PBE+D3(BJ) run on ordered Sb2S1.5Se1.5 (space group #31) finished: me* = 0.43 m0
HSE06@PBE run on t-zirconia, -1.2% biaxial strain in the (001) plane finished: calculated largest eigenvalue gap in the neighborhood of the Fermi level = 6.152 eV, calculated energy gap between occupied and unoccupied states = 6.152 eV [experiment: unstrained ZrO2 (tetragonal, P42/nmc): band gap = 5.8 eV]
LDA run on ordered Sn0.5Ge0.5Sb2Te4 (space group #10), sheet, 1 monolayer finished: VBM depth below vacuum = 5.0 eV
PBE run on Ca3SiO (space group #74), V_Ca⁰ (11-fold site), 30-site supercell, all Δμ = 0 relative to the elemental phases (remark: doubtful: it includes the strain energy of another functional's geometry) finished: defect formation enthalpy ΔHf = 1.9 eV
PBEsol+D3 run on MgSn3O4 (space group #38) finished: harmonic mean of the directional hole effective masses = 0.873 m0, Voigt–Reuss–Hill shear modulus = 22.66 GPa, E_VRH = 57.60 GPa
PBE run on AlBN2 (space group P3m1), (11-20) surface, 5.7 Å film finished: average nearest-neighbor distance ⟨dNN⟩ = 1.586 angstrom, z_max − z_min of the slab's atomic positions = 4.995 angstrom, shortest nearest-neighbor distance = 1.440 angstrom
PBEsol run on A15 Ta3Si (space group #223), Bi_Si, 25% Bi substitution finished: DOS near EF (about ±0.4 eV) = 0.725 states/eV per atom
r2SCAN+D3(BJ) run on Pt6Se5STe6 (space group #157) finished: density = 9.800 g cm⁻³, average nearest-neighbor distance ⟨dNN⟩ = 2.590 angstrom, a-axis length = 6.736 angstrom, lattice constant c = 10.19 angstrom, mean S–neighbor distance (3 nearest neighbors) = 2.469 angstrom, mean Se–neighbor distance (3 nearest neighbors) = 2.559 angstrom
r2SCAN run on Hf2ZrCN2 (space group P3m1) finished: a-axis length = 3.249 angstrom, lattice constant c = 7.943 angstrom
PBEsol run on InAl2Sb3 (space group P3m1), (11-20) surface, 6.7 Å film finished: CBM depth below vacuum = 4.8 eV
PBEsol run on ZrVNi4 (space group #12) finished: formation enthalpy = -0.3 eV/atom
PW91 run on AgBP2S6 (space group #5) finished: calculated band-gap energy = 1.0 eV